First-principles data

| crystal | functional | remark | stretched C-Si bond length in the TS geometry (bond breaking) [Å] | modulus of the imaginary harmonic frequency of the transition structure on a rigid slab [1/cm] | net atomic Bader charges summed over the adsorbate in the transition state [e] | zero-point energy correction to the forward activation energy [eV] |
|---|---|---|---|---|---|---|
| reaction Si(CH₃)(CHCH₂)* → SiCH₃* + CH₂CH* on Al/Cu-terminated θ-CuAl₂(101) | rev-vdW-DF2 | the surface itself rearranges | 2.53 | 86 | -1.73 | -0.04 |